formula	symmetry	case	theory	remark	result
TaTe5	Cmcm, No. 63	neutral Te monovacancy (6-fold site), tantalum-rich, 36 atoms/cell	TM	doubtful: it includes the strain energy of another functional's geometry	formation energy E_f 0.47 eV
Al2AsSb	P3m1	(11-20) surface, 4.2 Å film	HSE	-	ionization energy 5.89 eV
BeCdSe2	Pna21	-	GGA-PBEsol	-	bulk modulus B_0 64 GPa
(11-20)-oriented Ti2In surface	P6_3/mmc, No. 194	7.0-Å-thick slab	r²SCAN	-	work function 4.44 eV